DFT results

Q: What does DFT (PBEsol) give for tetragonal BaLuCuFeO₅ (space group P4mm) (remark: not the ground state)?
A: The magnetic moment is 0.48 μB per atom.

Q: What does HSE12 give for tetragonal Ru-Ni-Cu compound RuNi₆Cu (space group P4/mmm) (remark: doubtful: it relaxed to a cell whose proportions differ from the given one's by over 8%)?
A: The magnetic moment is 1.04 μB per atom.

Q: What does HISS give for tetragonal Sc-Cu compound Sc₃Cu₄ (space group I4/mmm)?
A: The magnetic moment is 0.14 μB per atom.

Task: estimate the DFT (PBEsol) result for tetragonal W-Co-Al compound WCo₄Al₅ (space group P4/mmm).
Answer: magnetic moment 0.04 μB per atom

Q: What does DFT (PBEsol) give for orthorhombic Ta-Mn-Ir compound TaMnIr₂ (space group Pmmm) (remark: not the ground state)?
A: The magnetic moment is 0.00 μB per atom.

Q: What does HSE06 hybrid DFT give for cubic TiVO₃ (titanium vanadium oxide) (space group Pm3̄m) (remark: not the ground state)?
A: The magnetic moment is 0.60 μB per atom.

Task: estimate the DFT-LDA result for gamma′-TiCo₃ ((110) biaxial strain, ε = +1.5%).
Answer: magnetic moment 0.00 μB per atom

Task: estimate the PBEsol+SOC result for tetragonal CsRbIrCl₄Br₂ (space group I4̄m2).
Answer: magnetic moment 0.03 μB per atom

Task: estimate the r2SCAN meta-GGA result for tetragonal CaTiMnP₂ (calcium titanium manganese phosphide) (space group I4̄m2) (remark: doubtful: it relaxed to a cell whose proportions differ from the given one's by over 8%).
Answer: magnetic moment 0.59 μB per atom

Q: What does DFT (PBEsol) give for cubic Mn₃Si (manganese silicide) (space group Pm3̄m) (in the unit cell of Mn₃Ge)?
A: The magnetic moment is 1.24 μB per atom.

Task: estimate the MVS result for tetragonal La₂MnZnAs₂S₂ (space group P4̄m2) (+1% (100) biaxial strain, out-of-plane dimension fixed).
Answer: magnetic moment 0.00 μB per atom

Task: estimate the AM05 result for monoclinic KFeSe₂ (potassium iron selenide) (space group C2/c).
Answer: magnetic moment 0.00 μB per atom

Task: estimate the PBEsol+SOC result for orthorhombic Nb-Fe-Ir-Ni compound NbFeIrNi (space group Pmmm).
Answer: magnetic moment 0.39 μB per atom

Q: What does WC give for tetragonal NaCuPS₄ (space group I4̄) (remark: doubtful: the run may have ended in a false, metastable or unconverged electronic or spin state)?
A: The magnetic moment is 0.00 μB per atom.

Task: estimate the DFT (PBEsol) result for monoclinic Cr₃Te₂Se₂ (space group C2/m).
Answer: magnetic moment 1.42 μB per atom

Task: estimate the rVV10 result for trigonal NbTiMoSe₆ (niobium titanium molybdenum selenide) (space group P3m1).
Answer: magnetic moment 0.02 μB per atom